When Mg4ZnSSe4 (P1) is calculated with GLLB-SC, the directionally averaged hole effective mass (harmonic mean) is 0.607 mₑ.

When CO2-III (Cmce) (+2.4% uniaxial strain along [100]) is calculated with rev-vdW-DF2, the directionally averaged hole effective mass (harmonic mean) is 2.992 mₑ, the E_strain is 0.204 meV/atom and the axial stress under uniaxial loading (tensile positive) is 0.319 GPa.

We ran GLLB-SC on fcc Ar (Fm-3m) (+1.6% biaxial strain in the (111) plane, other dimensions held) (remark: doubtful) and found that its directionally averaged hole effective mass (harmonic mean) is 4.741 mₑ.

We ran GGA-PBEsol on O3-NaScO2 (R-3m) and found that its directionally averaged hole effective mass (harmonic mean) is 0.965 mₑ.

We ran r2SCAN+rVV10 on Ca4P2BrI (R-3m) and found that its directionally averaged hole effective mass (harmonic mean) is 0.733 mₑ.

We ran MS0 on SnPbS2 (Amm2) and found that its directionally averaged hole effective mass (harmonic mean) is 0.201 mₑ.

We ran GGA-PBEsol on Ag6SrF8 (R-3) (remark: doubtful: it relaxed to a cell whose proportions differ from the given one's by over 8%) and found that its directionally averaged hole effective mass (harmonic mean) is 4.117 mₑ.

When NbBi3O7 (C2221) is calculated with r²SCAN (remark: doubtful), the directionally averaged hole effective mass (harmonic mean) is 1.310 mₑ.

We ran rev-vdW-DF2 on SeO2 (Pmc21) (+2% biaxial strain in the (010) plane) (remark: doubtful: it relaxed to a cell whose proportions differ from the given one's by over 8%) and found that its directionally averaged hole effective mass (harmonic mean) is 2.595 mₑ, its median optical transition energy is 6.213 eV, its E_strain is 1.801 meV/atom and its average in-plane stress (σxx + σyy)/2 (tensile > 0) is 1.238 GPa.

We ran GGA-PBEsol on MoSrBa2O6 (Fm-3m) (remark: doubtful) and found that its directionally averaged hole effective mass (harmonic mean) is 1.897 mₑ, its polycrystalline shear modulus in the Voigt-Reuss-Hill approximation is 30.18 GPa, its Hill-averaged Young's modulus is 83.26 GPa and its ν (Hill average) is 0.379.

When Ga2TeSe4 (I4/m) (+2% uniaxial strain along [001], other dimensions held) is calculated with GLLB-SC, the directionally averaged hole effective mass (harmonic mean) is 1.466 mₑ.

We ran r²SCAN on Ca2SnO4 (Pnma) and found that its directionally averaged hole effective mass (harmonic mean) is 1.312 mₑ.

When Sn2PbSrO6 (I-42m) (+3% biaxial strain in the (100) plane) is calculated with LAK, the directionally averaged hole effective mass (harmonic mean) is 1.366 mₑ, the median optical transition energy is 7.375 eV, the E_strain is 21.79 meV/atom and the average in-plane stress (σxx + σyy)/2 (tensile > 0) is 8.096 GPa.

We ran r²SCAN on CuMn2InTe4 (I-42m) and found that its directionally averaged hole effective mass (harmonic mean) is 0.741 mₑ and its largest local spin magnetic moment μ_spin is 4.435 μ_B.

We ran r2SCAN+D3(BJ) on Kr (P63/mmc) and found that its directionally averaged hole effective mass (harmonic mean) is 2.256 mₑ.

We ran rev-vdW-DF2 on Mg2In2O5 (P-3m1) (remark: doubtful) and found that its directionally averaged hole effective mass (harmonic mean) is 0.839 mₑ.